When dissolved Au in Nb2N (P-31m) (rich limits set by the pure elements or spontaneous vacancies, ignoring other compounds) is calculated with optB86b-vdW on r2SCAN geometries (remark: not checked against measurements; a lower, disordered structure isn't counted; this route is in doubt), the Q<sub>int</sub> (equilibrium, Nb-rich, from the most stable site) is 4.26 eV and the Q<sub>int</sub> (equilibrium, N-rich, from the most stable site) is 5.84 eV.
We ran PBEsol ΔSCF on r2SCAN geometries on Sr at the Zr position adjacent to C at the O position (Sr<sub>Zr</sub>–C<sub>O</sub>) in m-ZrO<sub>2</sub> (charge -2, on the O site with 4 Zr at 2.15 to 2.27 Å, atom: Sr with 6 O at 2.30 to 2.50 Å and 1 C at 2.54 Å, part of the defect) (remark: such values missed their lab check, which had only other elements) and found that its Sr 3d core-level shift with respect to Sr_Zr in the -2 charge state is 0.24 eV.
We ran PBEsol on the band of the N-H stretch of NH bonded to Hf and Si (one mode per cell) at the reacting site after the step N-H* + Hf(NEtMe)4 → N-Hf(NEtMe)3* + HNEtMe on NH<sub>2</sub>/H-terminated Si(100)-(2×1) (one of each per dimer, all NH<sub>2</sub> on the same side of the dimer row) (1.2 nm² per periodic cell) (remark: not checked against measurements; the product may have lower forms; rough, from few k-points) and found that its IR intensity per cell summed over both in-plane directions is 23 km/mol.
When HCOOH(ads) → CHOH(ads) + O(ads) on Ru(10-15) with 1.2 nm⁻² of preadsorbed 2,3-dimethylbutadiene (1.69 nm² cell, dmbd: 2,3-dimethylbutadiene) is calculated with harmonic transition-state theory on rev-vdW-DF2 (remark: this method missed its lab check on clean surfaces' barriers), the log10 of the site-normalized backward rate constant in s⁻¹ at unit coverages, 300 °C is -0.5.
When Al(CH<sub>3</sub>)<sub>2</sub> adsorbed on an aluminum-terminated RuAl(100) slab precovered with 5.6 chlorine atoms per nm² (slab cell with a surface area of 1.07 nm²) is calculated with rev-vdW-DF2 (remark: the search may have missed a lower arrangement of the layer), the net QTAIM charge on the adsorbate is 0.59 e, the ΔΦ (after minus before adsorption) is -0.56 eV and the highest harmonic vibrational frequency of the adsorbate is 3007 1/cm.
When the reaction S-H* + Si2Cl6 → S-Si(SiCl3)Cl2* + HCl (first ligand exchange; SiCl3 = trichlorosilyl) on zinc-blende ZnS(110), with one H2S for each top Zn, a third of them split into SH and H (1.22 nm² cell) is calculated with r2SCAN+rVV10 (remark: the reference surface relaxed to a lower form), the difference in zero-point energy between the transition state and the adsorbed state is 0.00 eV, the zero-point vibrational contribution to the energy of the activated complex, relative to the separated reactants is 0.02 eV, the zero-point vibrational energy (ZPVE) correction to the adsorption energy of the reactant before it reacts is 0.01 eV and the difference in zero-point energy between the separated products and the separated reactants (products minus reactants) is -0.05 eV.
We ran r2SCAN-D4//ωB97X-D3(BJ) on the gas-phase silylation RuCl4 + SiHCl3 → Ru(SiCl3)Cl3 + HCl (remark: not checked against measurements; a ground state's spin is unsure) and found that its ΔH<sub>rxn</sub> at 298 K is -40.1 kJ/mol.
We ran rev-vdW-DF2 on gaseous Sn(C7H5O2)2(Me)2 (C7H5O2 has SMILES O=c1cccccc1[O-]) (from the P21/c structure with 4 formula units per primitive unit cell) and found that its dipole moment μ is 3.71 D, its harmonic frequency of the softest vibrational mode is 16 1/cm, its mean Sn–O bond distance is 2.213 Å and its mean Sn–C bond distance is 2.163 Å.